Compound	Case	Theory	Remark	(-/2-) defect level below the bottom of the conduction band [eV]
O<sub>2</sub> interstitial in amorphous InGaZnO<sub>4</sub> with a low mass density of 4.75 g cm⁻³	adjacent to a void, where the charge 0 state is a triplet O<sub>2</sub> molecule with no metal bound to either O	HSE06 (relaxed in HSE06)	a learned potential made the glass; not checked against measurements, and a related check on crystals missed; one site in one model; includes a lasting rearrangement of the glass	-0.22